First-principles data

formula & case & functional & remark & E(TS) w.r.t. isolated passivated site (q = 0) + gas-phase H2 [eV] \\
\hline
threefold-coordinated Si atom with one dangling bond and three N neighbours, near the interface between Si3N4 and the polar faces of GaN & 5.1 Å into the amorphous Si3N4 from interface 2, the N face, (000-1), of GaN against Si3N4, total charge 0, reaction: Si-H + H′2 → Si-H′ + HH′ & HISS & one path at one site in one model; a route with other bond changes is lower; not checked against measurements & 3.46 \\
N-Si2Al dangling bond near the polar Al0.25Ga0.75N/Si3N4 interfaces & 1.2 Å into the amorphous Si3N4 from interface 1, the metal face, (0001), of Al0.25Ga0.75N against Si3N4, total charge 0, reaction: N-H + H′2 → N-H′ + HH′ & RPBE & one path at one site in one model; an end point may not be fully relaxed; more than one step, with one saddle converged; not checked against measurements & 2.79 \\